Calculated properties

Task: estimate the r2SCAN on HSE06 geometries result for Ga on Zr's site next to a vacancy of O in monoclinic ZrO2 in P21/c (charge +2, spin 1/2, on the O site with 3 Zr at a mean 2.09 Å, about C1 symmetry, nucleus: Zr with 7 O at 2.04 to 2.30 Å, 4.47 Å from the atom with the most spin) (remark: the isotropic part is numerically unsure by about 3 MHz; the isotropic part lacks core polarization; in a test radical the isotropic part was over 25% off the all-electron value).
Answer: a_iso(⁹¹Zr) -1.81 MHz